Simulation summary

[r2SCAN with HSE06 band edges] ordered Ga0.125Al0.875N in Cm, silicon at an interstitial site (Si(i)), alloy with ordered site occupancies (remark: a lower state may be missing; the host's gap may be too narrow): transition level above valence band (0/-1) = 4.24 eV, transition level below conduction band (0/-1) = 0.99 eV, transition level above valence band (-1/-2) = 4.57 eV, transition level below conduction band (-1/-2) = 0.66 eV
[LDA] polar o-Hf0.5Zr0.5O2 with 6.25% of the cations replaced by Sc and 1.56% of the O sites left vacant as compensation, (001) film, εxx = εyy = +1%, single SQS cell (Hf15Zr15Sc2O63), lowest unconstrained switching pathway found, 32 f.u. switched (remark: not checked against measurements; the path passes a structure below both polar states): switching barrier = 30.7 meV per formula unit
[CCSD(T)//PBE0-D3(BJ)] gas-phase reaction RuBr3 → RuBr2 + Br (remark: not checked against measurements; spin-orbit coupling is treated only roughly; the program warned about an electronic state): bond dissociation enthalpy at 298 K = 175.9 kJ/mol
[CCSD(T)//PBE0-D3(BJ)] gas-phase reaction [TaCl5]2 → 2 TaCl5 (remark: not checked against measurements): dissociation enthalpy at 298 K = 67.8 kJ/mol